{"compound": "magnesium silver nitride MgAgN", "space_group": "Pnma", "system": "-0.8% uniaxial strain parallel to [100]", "method": "DFT (PBEsol)", "volume [A^3/atom]": 12.9}